DFT results

NaInSe2 [R-3m]
functional: TASK
hole mass (harmonic mean over directions): 0.654 m_e

Li2ClF [P4/mmm]
functional: DFT (LDA)
remark: doubtful
hole mass (harmonic mean over directions): 0.855 m_e